Benchmark for HfRhSn (P-62m)

Lattice constant a
- calculated, r²SCAN: 6.806 Å
- lab: 7.318 Å (Fe2P type)

Lattice constant c
- calculated, r²SCAN: 4.229 Å
- lab: 3.577 Å (Fe2P type)